Computed values

DFT-r2SCAN gives Y₄GeBiSe₂ (Imma) a density of states within about 0.4 eV of the Fermi energy of 0.270 states/eV per atom.
DFT-HSE06 predicts that GaAlNSb (Pmc21) has a density of states within about 0.4 eV of the Fermi energy of 0.139 states/eV per atom.